Calculated properties

[MACE-MPA-0 (machine-learned potential)] orthorhombic PbMgCs2 in Cmcm (remark: without LO-TO splitting): highest Γ-point phonon frequency = 246 cm⁻¹
[LDA] bcc W: D(E) averaged from about 0.2 eV below to about 0.2 eV above EF = 0.483 states/eV per atom, Fermi velocity averaged over the Fermi surface = 7.993 10⁵ m/s
[AM05] cubic ordered FeMn2In0.75Ga0.25 in Pm-3m: D(E) averaged from about 0.4 eV below to about 0.4 eV above EF = 0.991 states/eV per atom, spin polarization near the Fermi level = 14.79 %, largest local magnetic moment (spin contribution) = 2.718 μB
[PBEsol] monoclinic TaEuSe4 in C2/c: ΔHf = -1.01 eV per atom
[SCAN] Rh4LiGaGe2 in P4/mmm (remark: doubtful: it includes the strain energy of another functional's geometry): ΔHf = -0.65 eV per atom
[vdW-DF2] rhombohedral ordered Cd0.2Hg0.6Mg0.2Te in R3m: cell volume per atom = 39.6 Å³/atom
[PET-MAD-S 1.6 (machine-learned potential)] monoclinic Al4InBAs6 in Cm: elastic Debye temperature θD = 369.3 K
[HSE06] tetragonal SnGaKS4 in I-4: calculated bandgap = 3.62 eV [measured: SnGaKS4 (cubic, Pa-3): band gap 2.1 eV]